[r2SCAN] PbCd2S3 (Imm2, no. 44) (remark: doubtful): direction-averaged hole mass mh (harmonic mean) = 1.262 m₀
[WC] cadmium metastannate (Cmcm, no. 63): direction-averaged hole mass mh (harmonic mean) = 2.700 m₀
[HSE06+D3(BJ)] YLuGa2Te6 (Cm): direction-averaged hole mass mh (harmonic mean) = 0.299 m₀, G_Hill = 16.07 GPa, Hill-averaged Young's modulus = 41.30 GPa, highest phonon frequency at q = 0 for the cell used in the calculation = 234.9 cm^-1, LuGaTe3–YGaTe3 mixing energy (Cmc21 endmembers as reference) = 0.247 meV/atom, Poisson's ratio (Voigt–Reuss–Hill average) = 0.285
[LDA] GaAl5N5Sb (R3, no. 146): direction-averaged hole mass mh (harmonic mean) = 0.883 m₀
[HISS] Fr2MnCl6 (Fm-3m, no. 225) (remark: doubtful): direction-averaged hole mass mh (harmonic mean) = 3.096 m₀
[HLE16] LiK2BiCl6 (R3, no. 146): direction-averaged hole mass mh (harmonic mean) = 3.404 m₀
[r2SCAN] BaPb3Te4 (Cmmm, no. 65) (remark: doubtful): direction-averaged hole mass mh (harmonic mean) = 0.184 m₀
[LDA] Na2CdSnSe4 (I-4, no. 82): direction-averaged hole mass mh (harmonic mean) = 0.447 m₀
[r2SCAN] K4SSe (P4/mmm) (remark: doubtful): direction-averaged hole mass mh (harmonic mean) = 3.130 m₀
[SOGGA] YSbO4 (I41/amd, no. 141) (remark: doubtful): direction-averaged hole mass mh (harmonic mean) = 1.762 m₀
[TASK] Cd2Pb2SnS5 (R3m, no. 160): direction-averaged hole mass mh (harmonic mean) = 0.702 m₀
[PBEsol] Ag4Au2TaNbSe3S5 (Pm, no. 6): direction-averaged hole mass mh (harmonic mean) = 0.582 m₀, G_Hill = 15.41 GPa, Hill-averaged Young's modulus = 39.74 GPa, highest phonon frequency at q = 0 for the cell used in the calculation = 384.0 cm^-1, Ag4Au2TaNbS8–Ag4Au2TaNbSe8 mixing energy (P-4m2 endmembers as reference) = -3.881 meV/atom, Poisson's ratio (Voigt–Reuss–Hill average) = 0.289
[r2SCAN+D3(BJ)] SrCdSn2O6 (R3, no. 146): direction-averaged hole mass mh (harmonic mean) = 2.131 m₀
[rVV10] Sb2OSSe (C2/m, no. 12) (remark: doubtful): direction-averaged hole mass mh (harmonic mean) = 0.575 m₀
[r2SCAN+D3(BJ)] CaZrP2O8 (C2/m, no. 12) (remark: doubtful): direction-averaged hole mass mh (harmonic mean) = 3.424 m₀
[LDA] B2NP (I-42d, no. 122): direction-averaged hole mass mh (harmonic mean) = 0.800 m₀